{"formula": "CuSn", "sg": "P2/m, #10", "xc": "HSE", "calculated energy band gap [eV]": 0.0}
{"formula": "Ti2Co3NiAl6", "sg": "I4mm, #107", "case": "at 1.5 GPa", "xc": "GGA-PBEsol", "lowest ω_opt(Γ) (< 0 if imaginary) [cm^-1]": 154.4}
{"formula": "TaTe4", "sg": "P4/mcc, #124", "case": "under uniaxial strain of +1.6% in the [001] direction, other dimensions fixed", "xc": "GGA-PBEsol", "lowest ω_opt(Γ) (< 0 if imaginary) [cm^-1]": 30.68}
{"formula": "Ta3NbV2C6", "sg": "P4mm, #99", "xc": "r²SCAN+SOC", "formation energy per atom [eV/atom]": -0.6}
{"formula": "KNaTeBr6", "sg": "P312, #149", "xc": "r²SCAN", "remark": "doubtful", "reciprocal of the direction-averaged inverse hole effective mass [m₀]": 3.841}
{"formula": "ordered Hf0.5Ti0.5Ge2", "sg": "Amm2, #38", "case": "(001) plane strained biaxially by -1.2%", "xc": "GGA-PBEsol", "DOS near E_F (about ±0.2 eV) [states/eV per atom]": 0.321, "ΔE vs. the undeformed cell [meV per atom]": 3.782, "mean in-plane stress σ_∥ (positive = tensile) [GPa]": -3.148}
{"formula": "Sc3GaAlN5", "sg": "R3m, #160", "case": "uniaxial [0001] strain of -1.5%", "xc": "GGA-PBEsol", "static k value": 12}
{"formula": "Ga4P2AsSb", "sg": "P-4m2, #115", "xc": "r²SCAN", "formation energy per atom [eV/atom]": -0.4}